First-principles data

| compound | case | functional | result |
|---|---|---|---|
| MoBr4 + HCOOH → Mo(HCOO)Br3 + HBr protolysis transition state in the gas phase | via the spin-triplet route | ωB97X-D3(BJ) | length of the breaking Mo–Br bond 2.78 angstrom; Mo-Br Mayer bond order (breaking bond) 0.41; length of the breaking H–O bond 2.43 angstrom; H-O Mayer bond order (breaking bond) 0.00; forming Mo–O bond length 1.97 angstrom; Mayer bond order of the forming Mo-O bond 0.86 |
| MoBr4 + Al(CH3)3 → Mo(CH3)Br3 + Al(CH3)2Br ligand-exchange transition state in the gas phase | triplet-state reaction, step 2 out of 2 | ωB97X-V | Mo–Br distance (bond broken in the reaction) 2.74 angstrom; Mayer bond order of the Mo–Br bond broken in the reaction 0.56; Al–C distance (bond broken in the reaction) 2.24 angstrom; Mayer bond order of the Al–C bond broken in the reaction 0.37; Mo-C bond distance (bond that forms during the reaction) 2.20 angstrom; Mayer bond index of the Mo-C bond that the reaction creates 0.85 |